DFT results

1. amorphous silicon oxycarbide with 9% C and no H: r²SCAN+rVV10 (remark: the glass is a bond-switching model) theoretical tail-to-tail band gap 5.29 eV